Calculated properties

Hole carriers in Y3ONS2 (C2/m) was studied in r²SCAN with spin–orbit coupling, where its peak thermoelectric power factor per relaxation time at 300 K equals 6.9 ×10¹⁰ W/(m K² s), its peak thermoelectric power factor per relaxation time at 600 K equals 17 ×10¹⁰ W/(m K² s) and its peak thermoelectric power factor per relaxation time at 900 K equals 23 ×10¹⁰ W/(m K² s). MgY2Se4 spinel was studied in r²SCAN+rVV10 and r²SCAN, where its strongest infrared line wavenumber equals 156 cm^-1, its highest infrared intensity among the vibrational modes equals 1273 km/mol, its combined IR intensity of all vibrational modes equals 2415 km/mol and its ωLO,max equals 292 cm^-1.